{"formula": "Ni2B", "sg": "I4/mcm", "case": "+2% biaxial strain in the (001) plane", "xc": "optB88-vdW", "density of states within about 0.2 eV of the Fermi level [states/eV per atom]": 0.670}